CaNaP (F$\bar{4}$3m) | mBEEF | heat of formation: -0.98 eV atom⁻¹
InAl$_2$ (C2/m) | optPBE-vdW | heat of formation: 0.15 eV atom⁻¹
Ag$_4$La (I4/mmm) | PET-OMat-S (machine-learned potential) | heat of formation: -0.20 eV atom⁻¹
AlMg$_2$Ca$_3$ (P4/mmm) | PBEsol | heat of formation: -0.13 eV atom⁻¹
AlGaSc$_2$N$_4$ (P4/mmm) | PET-MAD-S 1.6 (machine-learned potential) | heat of formation: -1.41 eV atom⁻¹
Ag$_2$CaSiSe$_2$S$_2$ (C2) | HSE06 | heat of formation: -0.86 eV atom⁻¹
ordered TiGa$_{0.5}$Al$_{0.5}$ (Fm$\bar{3}$m) | MS-B86bl | heat of formation: -0.31 eV atom⁻¹
Pd$_6$MgSc (P4/mmm) | r2SCAN | heat of formation: -0.67 eV atom⁻¹